Calculated properties

* Sb(OH)₂⁻ + O dissociation channel of isolated SbO(OH)₂⁻: ωB97M-V//ωB97X-D3(BJ) (remark: not checked against measurements) dissociation energy (T = 0 K) 5.52 eV
* GaF(OH)⁻ + F dissociation channel of isolated GaF₂(OH)⁻: ωB97M-V//ωB97X-D3(BJ) (remark: not checked against measurements) dissociation energy (T = 0 K) 4.04 eV
* the gas-phase dissociation ReOF3⁻ → ReF3⁻ + O: ωB97M-V//ωB97X-D3(BJ) (remark: not checked against measurements) dissociation energy (T = 0 K) 7.13 eV
* gas-phase dissociation [(LiI)2]⁻ (rearranged) → LiI⁻ + LiI: ωB97M-V//ωB97X-D3(BJ) (remark: not checked against measurements) dissociation energy (T = 0 K) 1.54 eV
* SF₄Cl⁺ → SF₄⁺ + Cl (gas phase): ωB97M-V//ωB97X-D3(BJ) (remark: not checked against measurements) dissociation energy (T = 0 K) 2.61 eV
* TaCl₂Br₂⁻ + Cl dissociation channel of isolated TaCl₃Br₂⁻: ωB97M-V//ωB97X-D3(BJ) (remark: not checked against measurements) dissociation energy (T = 0 K) 4.24 eV
* the gas-phase dissociation Mg(NH2)(OiPr)⁺ → Mg(OiPr)⁺ (rearranged) + NH2: ωB97M-V//ωB97X-D3(BJ) (remark: not checked against measurements) dissociation energy (T = 0 K) 2.01 eV
* the gas-phase dissociation Ti(SiCl3)Cl3⁺ (rearranged) → Ti(SiCl3)Cl2 + Cl⁺: ωB97M-V//ωB97X-D3(BJ) (remark: not checked against measurements) dissociation energy (T = 0 K) 9.16 eV